formula & space group & system & functional & min. optical phonon freq. at Γ (imag. as negative) [cm-1] \\
\hline
Sb$_{2}$Te$_{3}$ & No. 166 & -3% isotropic strain within the (0001) plane & PET-MAD-S 1.6+D3(BJ) (machine-learned potential) & 52.41 \\
ordered AlP$_{0.25}$Sb$_{0.75}$ & No. 115 & shear strain of +3% between the [001] and [110] directions & DFT (PBEsol) & 54.04 \\